First-principles data

compound  space group  system  functional  remark  total magnetization of the cell [μ_B]  maximum local spin moment [μ_B]
orthorhombic Pb3O4 (lead oxide)  Pbam, no. 55  Ir_Pb (site 1 of 2), substitution level 1/12  r²SCAN  -  1  0.500
tetragonal RbCuO (rubidium copper oxide)  I4/mmm, no. 139  Sr_Rb, substitution level 1/12  r2SCAN+D4  doubtful  0.333  0.007
RbLiPdF6  P312  neutral F vacancy, 27-atom cell  TASK  -  1  0.676
alpha-quartz GeO2  P3121  Cd substituting for Ge, 16.7% Cd  MS2  -  2  0.459